First-principles data

low-density a-InGaZnO₄ (ρ = 5.53 g/cm³), O atom (of a hydroxyl; neighbours Zn at 1.98 Å (which has 4 O), In at 2.15 Å (5 O), In at 2.49 Å (6 O); H at 1.020 Å; 1.02 Å from the defect) at interstitial H (charge +1; as a hydroxyl; nearest metals Zn at 2.3 Å, Ga at 2.5 Å, In at 2.6 Å, Zn at 2.8 Å and In at 2.9 Å), 1 eV broadening, energies calibrated against the measured ZnO peak by LAK with a full core hole on r2SCAN geometries (remark: not checked against measurements; a learned potential made the glass) → peak cross-section of the O K-edge absorption (1st of 3 peaks) 0.80 Mb, peak cross-section of the O K-edge absorption (2nd of 3 peaks) 1.05 Mb, peak cross-section of the O K-edge absorption (3rd of 3 peaks) 1.09 Mb